Simulation summary

ordered La4Si0.5Ge2.5 (I-4), As(Ge) defect (site 2 of 2), substituted fraction x = 1/10 / HSE06 / mean density of states in a window of roughly ±0.4 eV centred on EF 0.485 states/eV per atom